Simulation summary

r²SCAN gives Sc2CuGa9 in P4/mmm, no. 123 a unscreened plasma energy of free electrons of 5.54 eV, a least unscreened plasma energy over polarisations of 4.61 eV, a lowest plasmon of 14.41 eV, a plasmonic quality −ε1/ε2 at 633 nm of 0.57, a sunlight absorbed by an opaque piece of 26 % and a daylight through a 10 nm film of 10 %.
r²SCAN gives Zr4N in Pm-3m, no. 221 a unscreened plasma energy of free electrons of 4.48 eV, a lowest plasmon of 12.43 eV, a plasmonic quality −ε1/ε2 at 633 nm of 0.03, a sunlight absorbed by an opaque piece of 41 %, a daylight through a 10 nm film of 23 % and a mean interband ε2 from 800 to 2500 nm of 33.
r²SCAN gives Nd2Zn5Pb in Cmcm a unscreened plasma energy of free electrons of 2.96 eV, a least unscreened plasma energy over polarisations of 1.85 eV, a lowest plasmon of 13.23 eV, a sunlight absorbed by an opaque piece of 43 %, a daylight through a 10 nm film of 23 % and a width of hyperbolic range of 0.00 eV.
r²SCAN gives EuOsIrSi2 in I-4m2 a unscreened plasma energy of free electrons of 3.74 eV, a least unscreened plasma energy over polarisations of 3.33 eV, a lowest plasmon of 17.08 eV, a sunlight absorbed by an opaque piece of 51 %, a daylight through a 10 nm film of 34 % and a width of hyperbolic range of 0.00 eV.
r²SCAN gives Ba2InSn3 in Cm, no. 8 a unscreened plasma energy of free electrons of 2.87 eV, a least unscreened plasma energy over polarisations of 2.65 eV, a lowest plasmon of 10.25 eV, a sunlight absorbed by an opaque piece of 57 %, a daylight through a 10 nm film of 26 % and a width of hyperbolic range of 0.00 eV.
r²SCAN predicts that Ti4MoGa3 in I4/mmm, no. 139 has a unscreened plasma energy of free electrons of 2.37 eV, a least unscreened plasma energy over polarisations of 2.22 eV, a lowest plasmon of 17.46 eV, a sunlight absorbed by an opaque piece of 45 %, a daylight through a 10 nm film of 18 % and a width of hyperbolic range of 0.00 eV.
r²SCAN gives Rh2GeAs in Pmn21, no. 31 a unscreened plasma energy of free electrons of 3.58 eV, a least unscreened plasma energy over polarisations of 2.43 eV, a lowest plasmon of 20.06 eV, a sunlight absorbed by an opaque piece of 50 %, a daylight through a 10 nm film of 21 % and a width of hyperbolic range of 0.13 eV.
r²SCAN gives Ti5Ta5Si6 in Amm2 a unscreened plasma energy of free electrons of 2.42 eV, a least unscreened plasma energy over polarisations of 1.74 eV, a lowest plasmon of 19.93 eV, a sunlight absorbed by an opaque piece of 45 %, a daylight through a 10 nm film of 19 % and a width of hyperbolic range of 0.00 eV.
r²SCAN predicts that CaLaPd2Al4 in Amm2, no. 38 has a unscreened plasma energy of free electrons of 3.71 eV, a least unscreened plasma energy over polarisations of 3.42 eV, a lowest plasmon of 13.13 eV, a plasmonic quality −ε1/ε2 at 633 nm of 0.02, a sunlight absorbed by an opaque piece of 42 % and a daylight through a 10 nm film of 26 %.
r²SCAN predicts that Ni3RuB2 in C2/m has a unscreened plasma energy of free electrons of 2.89 eV, a least unscreened plasma energy over polarisations of 2.19 eV, a plasmonic quality −ε1/ε2 at 633 nm of 0.37, a sunlight absorbed by an opaque piece of 39 %, a daylight through a 10 nm film of 29 % and a width of hyperbolic range of 0.00 eV.
r²SCAN predicts that Sr2NiRh3Sn4 in P-4m2, no. 115 has a unscreened plasma energy of free electrons of 4.06 eV, a least unscreened plasma energy over polarisations of 2.54 eV, a lowest plasmon of 11.87 eV, a plasmonic quality −ε1/ε2 at 633 nm of 0.57, a sunlight absorbed by an opaque piece of 36 % and a daylight through a 10 nm film of 40 %.
r²SCAN gives LaPdAu4 in F-43m a unscreened plasma energy of free electrons of 4.33 eV, a lowest plasmon of 9.72 eV, a plasmonic quality −ε1/ε2 at 633 nm of 0.28, a sunlight absorbed by an opaque piece of 41 %, a daylight through a 10 nm film of 29 % and a mean interband ε2 from 800 to 2500 nm of 32.